{"formula": "Si₂CN₄", "sg": "Aea2, orthorhombic", "case": "Pdᵢ", "xc": "r²SCAN with HSE06 band edges", "remark": "a lower state may be missing", "maximum stable charge state [e]": 2, "lowest stable charge state q [e]": -2}